First-principles data

At the GGA-PBEsol level, CoSr<sub>2</sub>AsO<sub>6</sub> (I4/m) (remark: not the ground state) shows a density of 5.991 g/cm³, a mean distance to the nearest neighbour of 2.013 Å, a lattice constant a of 5.406 Å, a lattice constant c of 7.685 Å and a mean distance from the As site to its 6 nearest neighbours of 1.846 Å.

According to MACE-MPA-0 (machine-learned potential), NiPtCo<sub>3</sub>Fe<sub>5</sub> (P4mm) (remark: doubtful: it relaxed to a cell whose proportions differ from the given one's by over 8%) has a shear modulus (Hill average) of 61.54 GPa, a Young's modulus (Hill average) of 166.8 GPa, an elastic constant C11 of 240.8 GPa, an elastic constant C12 of 146.2 GPa, an elastic constant C13 of 186.9 GPa and an elastic constant C33 of 216.0 GPa.

At the HSE06 hybrid DFT level, AlInS<sub>2</sub> (I-42d) shows a density of 3.416 g/cm³, a mean distance to the nearest neighbour of 2.482 Å, a lattice constant a of 6.874 Å, a lattice constant c of 8.474 Å and a mean distance from the S site to its 2 nearest neighbours of 2.258 Å.

At the HSE06 hybrid DFT level, Al<sub>3</sub>Ga<sub>2</sub>In<sub>2</sub>P<sub>7</sub> (R3m) shows an onset of strong absorption (10 per μm) of 3.268 eV, a reflectance at 589 nm of 28.09 %, a refractive index at 589 nm of 3.256, an extinction coefficient at 589 nm of 0.020, a refractive index at 193 nm of 2.079 and an extinction coefficient at 193 nm of 3.021.

According to HSE06 hybrid DFT, Sr4Al5Zn (Amm2) has a volume of 29.2 Å³/atom.

At the TASK level, PbTe (P63/mmc) (+2% uniaxial strain along [0001]) shows an onset of strong absorption (10 per μm) of 2.305 eV, a reflectance at 589 nm of 43.05 %, a refractive index at 589 nm of 4.814, an extinction coefficient at 589 nm of 0.080, a refractive index at 193 nm of 0.671 and an extinction coefficient at 193 nm of 2.175. As measured, unstrained PbTe (rock salt, Fm-3m) has a refractive index of 5.7 (300 K).

At the PET-MAD-S 1.6 (machine-learned potential) level, Mo<sub>2</sub>STe<sub>3</sub> (P-6m2) (P3m1-type order, 12% pairs of dissimilar atoms) (remark: doubtful: it includes the strain energy of another functional's geometry) shows an energy relative to the P3m1 order with 22% unlike pairs of 5.091 meV/atom.

At the PET-OMat-S (machine-learned potential) level, W<sub>4</sub>Mo<sub>5</sub> (P-3m1) shows a lowest optical phonon at the zone centre (negative if imaginary) of 114.2 cm⁻¹.